{"formula": "tetragonal TaNb2Si2", "sg": "P4/mbm, tetragonal", "case": "(100) surface plane, 10.0 Å thick layer", "xc": "PBEsol", "DOS within ~0.2 eV of EF [states/eV per atom]": 0.603}
{"formula": "Pt5Al", "sg": "P-62m", "xc": "HSE12", "DOS within ~0.2 eV of EF [states/eV per atom]": 0.585}